We ran HSE06 on a Sr2IrGa2(010) slab in C2/m (thickness t = 8.7 Å) and found that its density of electronic states g(E) within roughly 0.2 eV on either side of the Fermi level is 0.584 states/eV per atom.

When a WCr2(10-10) slab in P6_3/mmc (thickness t = 8.2 Å) is calculated with r²SCAN+rVV10, the density of electronic states g(E) within roughly 0.2 eV on either side of the Fermi level is 1.023 states/eV per atom.

We ran optB88-vdW on a BaRuZnP(100) slab in P4/nmm (thickness t = 7.9 Å) and found that its density of electronic states g(E) within roughly 0.2 eV on either side of the Fermi level is 0.589 states/eV per atom.

When a ScCr6Ge6(10-11) slab in P6/mmm (thickness t = 3.8 Å) is calculated with r2SCAN (remark: doubtful: the cells may be in different spin or electronic states, so their differences needn't come from the stated change), the density of electronic states g(E) within roughly 0.2 eV on either side of the Fermi level is 0.476 states/eV per atom.

We ran r2SCAN on ordered YAs0.5Sb0.5 in P6_3/mmc and found that its density of electronic states g(E) within roughly 0.2 eV on either side of the Fermi level is 0.136 states/eV per atom.

When the (010) surface of CoRhAs2 in P21/m (3.5 Å film) is calculated with r²SCAN-L (remark: doubtful), the density of electronic states g(E) within roughly 0.2 eV on either side of the Fermi level is 0.625 states/eV per atom.

When a ScZr2Co(100) slab in Pnma (thickness t = 15.4 Å) is calculated with LDA, the density of electronic states g(E) within roughly 0.2 eV on either side of the Fermi level is 1.274 states/eV per atom.

When ScPd2In7 in I4/mmm is calculated with r²SCAN+SOC, the density of electronic states g(E) within roughly 0.2 eV on either side of the Fermi level is 0.298 states/eV per atom.

When a PtAgBi2(10-10) slab in P-3m1 (thickness t = 3.8 Å) is calculated with optB88-vdW, the density of electronic states g(E) within roughly 0.2 eV on either side of the Fermi level is 0.282 states/eV per atom.

We ran r2SCAN on Pd6AlSn2 in P-62m and found that its density of electronic states g(E) within roughly 0.2 eV on either side of the Fermi level is 0.311 states/eV per atom.

We ran optPBE-vdW on a Rh2AgGa2(100) slab in P4/mbm (thickness t = 10.6 Å) and found that its density of electronic states g(E) within roughly 0.2 eV on either side of the Fermi level is 0.450 states/eV per atom.

We ran MS1 on a Sc2MoSi2(100) slab in P4/mbm (thickness t = 10.0 Å) and found that its density of electronic states g(E) within roughly 0.2 eV on either side of the Fermi level is 0.692 states/eV per atom.

When the (100) surface of TaMo10 in C2/m (11.2 Å film) is calculated with HSE06, the density of electronic states g(E) within roughly 0.2 eV on either side of the Fermi level is 0.535 states/eV per atom.

We ran LDA (VWN) on a sheet of TaPdTe2 in P21/c (1 layer) and found that its density of electronic states g(E) within roughly 0.2 eV on either side of the Fermi level is 0.513 states/eV per atom.

When a film, in (001) orientation, of YFe4Sn6 (thickness: approx. 9 Å, indexing: ordered cell, substitution: Pb for outermost Sn) is calculated with r2SCAN, the density of electronic states g(E) within roughly 0.2 eV on either side of the Fermi level is 0.594 states/eV per atom, the spin polarisation in the vicinity of the Fermi level is -41.48 % and the highest spin magnetic moment among all atomic sites is 2.620 μB.

We ran r2SCAN on IrCo2Al4 in R-3m and found that its density of electronic states g(E) within roughly 0.2 eV on either side of the Fermi level is 0.584 states/eV per atom.

When an Y3Ni2CuAl3(10-10) slab in P-62m (thickness t = 18.1 Å) is calculated with r2SCAN, the density of electronic states g(E) within roughly 0.2 eV on either side of the Fermi level is 0.693 states/eV per atom.

We ran vdW-DF-cx on a 2D slab of Ti3Te2 in I4/mmm (1L nanosheet) and found that its density of electronic states g(E) within roughly 0.2 eV on either side of the Fermi level is 0.863 states/eV per atom.

We ran PBEsol on a VMo4(0001) slab in R-3m (thickness t = 8.9 Å) and found that its density of electronic states g(E) within roughly 0.2 eV on either side of the Fermi level is 0.970 states/eV per atom.

When the (001) surface of CaMg4Pd2 in P42/mnm (11.0 Å film) is calculated with r2SCAN, the density of electronic states g(E) within roughly 0.2 eV on either side of the Fermi level is 0.473 states/eV per atom.

We ran HSEsol on a Nb2GaN(11-20) slab in P6_3/mmc (thickness t = 7.8 Å) and found that its density of electronic states g(E) within roughly 0.2 eV on either side of the Fermi level is 0.433 states/eV per atom.

When a Pt4Ni3Ga(100) slab in I4/mmm (thickness t = 7.7 Å) is calculated with HSE06 (remark: doubtful: the cells may be in different spin or electronic states, so their differences needn't come from the stated change), the density of electronic states g(E) within roughly 0.2 eV on either side of the Fermi level is 0.259 states/eV per atom, the spin polarisation in the vicinity of the Fermi level is -33.88 % and the highest spin magnetic moment among all atomic sites is 1.306 μB.

When the (10-10) surface of Ba2Pt2Al in R-3m (6.3 Å film) is calculated with PBEsol, the density of electronic states g(E) within roughly 0.2 eV on either side of the Fermi level is 0.665 states/eV per atom.

When a VRh5(010) slab in Cmmm (thickness t = 5.6 Å) is calculated with r²SCAN+SOC, the density of electronic states g(E) within roughly 0.2 eV on either side of the Fermi level is 0.933 states/eV per atom.

When BaIr2In5 in Immm is calculated with PBEsol, the density of electronic states g(E) within roughly 0.2 eV on either side of the Fermi level is 0.498 states/eV per atom, the isotropic shear modulus μ (Hill approximation) is 28.25 GPa, the E_VRH is 74.44 GPa, the Voigt-Reuss-Hill Poisson ratio ν_VRH is 0.317, the longitudinal wave velocity of the polycrystalline aggregate is 3.311 km s⁻¹ and the aggregate shear-wave velocity V_S is 1.713 km s⁻¹.

When BaIr2Sn2 in I4/mmm is calculated with BEEF-vdW, the density of electronic states g(E) within roughly 0.2 eV on either side of the Fermi level is 0.350 states/eV per atom.

When a ZnGa4Al5(110) slab in P2/m (thickness t = 8.1 Å) is calculated with HSE06 (remark: doubtful), the density of electronic states g(E) within roughly 0.2 eV on either side of the Fermi level is 0.343 states/eV per atom.

We ran PBEsol on the (010) surface of ScWO4 in Cmmm (6.9 Å film) and found that its density of electronic states g(E) within roughly 0.2 eV on either side of the Fermi level is 0.553 states/eV per atom.

When the (10-10) surface of ZrNi3Zn2 in P-3m1 (7.2 Å film) is calculated with PBEsol, the density of electronic states g(E) within roughly 0.2 eV on either side of the Fermi level is 0.602 states/eV per atom.

When the (100) surface of ZrTa2C in Cmmm (7.2 Å film) is calculated with r²SCAN+rVV10, the density of electronic states g(E) within roughly 0.2 eV on either side of the Fermi level is 0.873 states/eV per atom.

When a HfTi2CrC4(010) slab in C2/m (thickness t = 7.7 Å) is calculated with r2SCAN, the density of electronic states g(E) within roughly 0.2 eV on either side of the Fermi level is 0.312 states/eV per atom, the spin polarisation in the vicinity of the Fermi level is 19.53 % and the highest spin magnetic moment among all atomic sites is 2.025 μB.

We ran BEEF-vdW on a Cu2In(001) slab in Cmcm (thickness t = 10.7 Å) and found that its density of electronic states g(E) within roughly 0.2 eV on either side of the Fermi level is 0.325 states/eV per atom.